Calculated properties

1. bare Mo(110) surface, ordered monolayer of the phosphonic acid C8H19O3P (R-PO(OH)2 → RPO3* + H2, R = octyl), coverage 3.58 molecules nm⁻², 1 per surface cell: r2SCAN+rVV10 on rev-vdW-DF2 geometries (remark: this kind of calculation missed its lab check; such changes were mostly too negative) change in work function on coating -1.91 eV
2. alpha-quartz SiO2 in P3221, Sn on Si's site next to interstitial F, charge 0, spin 1/2, about C1 symmetry, nucleus: Sn with 4 O at 1.90 to 2.07 Å and 1 F at 2.02 Å, part of the defect, 2.07 Å from the atom with the most spin: PBEsol on HSE06 geometries (remark: HSE06, which gave the structure, may spread the hole too far) net spin on the atom (in its Voronoi cell) -0.008 electrons
3. HNMe2 adsorbed on bare amorphous InGaZnO4, molecular adsorbate, areal density 0.86 nm⁻²: rev-vdW-DF2//r2SCAN+rVV10 (remark: not checked against measurements; one small patch, and a learned potential made the glass) adsorption energy (negative if bound) -1.74 eV
4. ZrAl in Cmcm, orthorhombic, 0.2 at.% Al-rich: r2SCAN + transition-state theory with r2SCAN vibrations (remark: this method missed its lab check on diffusion in compounds; a lower path may exist) Arrhenius activation energy at 300 °C of the net-transport (not tracer) diffusivity of Al (along c) 3.41 eV, log10 of the net-transport (not tracer) diffusivity of Al in cm²/s at 100 °C (along c) -47.8, log10 of the net-transport (not tracer) diffusivity of Al in cm²/s at 300 °C (along c) -31.8, log10 of the net-transport (not tracer) diffusivity of Al in cm²/s at 400 °C (along c) -27.3, prefactor of the net-transport (not tracer) diffusivity of Al (along c) 0.02 cm²/s, activation volume of the net-transport (not tracer) diffusivity of Al (along c) 0.18 atomic volumes
5. HfSiO4 in I41/amd, vacancy of Hf, in its lowest form at each charge: DD-r2SCAN (remark: a doubtful state; not checked against measurements) lowest principal value of the elastic dipole (positive if it expands the crystal) (charge -4, Fermi level at the valence band top) 17.7 eV, middle principal value of the elastic dipole (positive if it expands the crystal) (charge -4, Fermi level at the valence band top) 17.7 eV, highest principal value of the elastic dipole (positive if it expands the crystal) (charge -4, Fermi level at the valence band top) 27.7 eV
6. Si–Cl scission by aqueous OH⁻ in Si(OSiH3)2(OH)-Cl (cluster model for residual chlorine in SiO2), direct mechanism with no adduct intermediate, 3 additional explicit waters, etchant concentration 1 mol/L: r2SCAN-D4/SMD//B3LYP-D4 (remark: this method missed its lab check) Gibbs energy barrier at 25 °C (largest rise from the reactants or any minimum reached first) 47.6 kJ/mol, log10 of the Eyring rate per bond in s⁻¹ (25 °C, 1 mol/L of etchant) 4.4
7. bare W(110), AlCl3 adsorbed on a full inhibitor layer of butanethiol (bound by BuSH → C4H9* + S* + ½ H2; 2.7 per nm²), 1.48 nm² cell: rev-vdW-DF2//r2SCAN+rVV10 (remark: not checked against measurements; the inhibitors move aside, over an unknown barrier) molecular adsorption energy (negative if bound) -1.69 eV
8. zinc-blende GaP in F-43m, interstitial P, charge 0, spin 1/2, about Cs symmetry, nucleus: P with 4 Ga at 2.36 to 2.39 Å, 3.12 Å from the atom with the most spin, mean of 2 alike: r2SCAN on HSE06 geometries (remark: the isotropic part lacks core polarization) isotropic ³¹P hyperfine coupling a 118 MHz, axial ³¹P hyperfine coupling b (A∥ = a + 2b) 7.14 MHz
9. oxygen vacancy (V_O) in amorphous indium gallium zinc oxide with In:Ga:Zn = 4:1:1, average over 4 sites, each O site surrounded by 3 In + 1 Zn: HSE06 (remark: a learned potential made the glass; not checked against measurements) lowest single-hop barrier (charge +2, the vacancy moves) 0.49 eV
10. 2×1-reconstructed (100) face of silicon with each row consisting of identically oriented NH2–Si–Si–H dimers, band of the rock of NH2 bonded to Si (2 modes per cell) at the reacting site after the step N-H* + HfCl4 → N-HfCl3* + HCl, 1.2 nm² supercell: PBEsol (remark: the product may have lower forms) harmonic wavenumber (intensity-weighted mean) 804 cm-1
11. hydroxylated monoclinic HfO2(-111), with 2.3 terminal OH and 2.3 bridging OH per nm², band of the torsion of CH3 bonded to N (mixed with the torsion of CH3 bonded to Si; the lower in wavenumber of 2 such; one mode per cell) at the reacting site after the step O-H* + SiMe2(NMe2)2 → O-SiMe2(NMe2)* + HNMe2, 1.3 nm² cell: PBEsol (remark: not checked against measurements; the product may have lower forms) infrared intensity (per cell, field normal to the surface) 0.2 km/mol
12. free-standing monolayer 1T-HfSe2 with two Se vacancies, one in each face and as close as they can be, 46 atoms per periodic cell of the layer: HSE06+rVV10 on r2SCAN+rVV10 geometries (remark: the spin state depends on the k-mesh) highest filled level relative to the vacuum -4.94 eV, lowest empty level relative to the vacuum -4.68 eV
13. H-precovered GaN(0001), reaction site excepted, reaction In(CH3)3(g) + NH2* → NH(In(CH3)2)* + CH4(g) (exchange with a surface group; the two bonds swap partners) at a surface Ga atom, H coverage of 3/4 monolayer, adjacent Ga-H group, surface supercell of 1.05 nm²: transition-state theory on HSE06-D3(BJ)//r2SCAN+rVV10 (remark: not checked against measurements; a higher saddle may lie on the way; the saddle covers only a later part of the step; the surface rearranged as it relaxed) log10 of the rate of crossing the barrier in s⁻¹ (from the gas at 1 Torr, per free site, 900 °C) 4.4, log10 of the rate of crossing the barrier in s⁻¹ (from the gas at 1 Torr, per free site, 1100 °C) 3.8, log10 of the rate constant of crossing the barrier in s⁻¹ (from an intermediate, 700 °C) 4.2, log10 of the rate constant of crossing the barrier in s⁻¹ (from an intermediate, 900 °C) 5.7, log10 of the rate constant of crossing the barrier in s⁻¹ (from an intermediate, 1100 °C) 6.8
14. LiRh3 in Imm2, orthorhombic, crystal structure from r2SCAN, cell edges a, c, b in order of increasing length: r2SCAN+SOC + Boltzmann transport with a constant mean free path (remark: the same calculation in r2SCAN missed its lab check; so anisotropic that a polycrystal's value can lie far from the mean) apparent carrier density from the size of the mean Hall coefficient at 295 K 6.93 ×10²² cm⁻³, Hall mobility at 295 K per nm of mean free path 1.36 cm²/(V s)
15. dissociation of gaseous GaF2(NH2) into GaF2 and NH2: ωB97M-V//ωB97X-D3(BJ) (remark: not checked against measurements) bond dissociation energy at 0 K 3.69 eV
16. SiHI3* → SiI3* + H* on the Si-terminated tetragonal MoSi2(112) surface: optB88-vdW//rev-vdW-DF2 (remark: the same calculation in rev-vdW-DF2 missed its lab check; a pose with a barely broken bond is lower; further bonds break past the saddle) activation barrier from the adsorbed reactant 0.28 eV
17. Hf(NH2)Br(ads) on HfN(100) with Hf/N termination: optB88-vdW//rev-vdW-DF2 (remark: the same calculation in rev-vdW-DF2 missed its lab check; the program warned about an electronic state) formation energy (against Hf(s), HBr(g), NH3(g) and H2(g)) -3.69 eV
18. clean Ru(0001) surface, reaction APTES → C9H22NO3Si* + H* (by C-H scission; APTES = (3-aminopropyl)triethoxysilane), A = 1.01 nm², P = 10 Pa: transition-state theory on rev-vdW-DF2//r2SCAN+rVV10 (remark: this method missed its lab check on sticking probabilities; crowded by its periodic images; with estimated vibrations) Arrhenius activation energy of the reaction from the adsorbed state (250 °C) 0.36 eV, log10 of the rate constant of the reaction from the adsorbed state in s⁻¹ (250 °C) 9.2, log10 of the reverse rate constant in s⁻¹ (250 °C) 2.7, log10 of the reaction probability per collision (250 °C) 0.0
19. BaSn3 in P63/mmc, r2SCAN structure: r2SCAN + Boltzmann transport with a constant mean free path (remark: this method missed its lab check; so anisotropic that a polycrystal's value can lie far from the mean) apparent carrier density from the size of the mean Hall coefficient at 295 K 1.09 ×10²² cm⁻³
20. Sb_Cu defect 3.5 Å beneath the Al-terminated (001) surface of θ-CuAl2: RPBE on rescaled rev-vdW-DF2 geometries (remark: the same calculation in rev-vdW-DF2 missed its lab check on pure metals) substitution energy (Sb taken from gaseous SbH3 minus 3/2 H2, Cu returned to solid Cu) 1.18 eV
21. BBB adsorbed on Si-terminated TaSi2(10-12): optB88-vdW//rev-vdW-DF2 (remark: the same calculation in rev-vdW-DF2 missed its lab check; the surface itself rearranges) formation energy (against BH3(g) and H2(g)) -2.05 eV
22. gas-phase ion-pair formation e⁻ + Sn(O)Me → SnO⁻ + CH3⁺ + e⁻: B2GP-PLYP-D3(BJ)//ωB97X-D3(BJ) (remark: not checked against measurements) thermochemical threshold energy at 0 K 9.40 eV
23. CCHCHCC* → CCHCHC* + C* on Ir(211): rev-vdW-DF2 (remark: not checked against measurements) reaction energy (each species adsorbed separately) -0.04 eV
24. CH2OH(ads) → CHOH(ads) + H(ads) on Al-terminated γ-TiAl(110): RPBE//rev-vdW-DF2 (remark: not checked against measurements) reaction energy (each species adsorbed separately) 0.25 eV